DFT (PBE) run on rhombohedral In2Ga2AlAs5 (space group R3m) finished: calculated HOMO-LUMO gap = 0.103 eV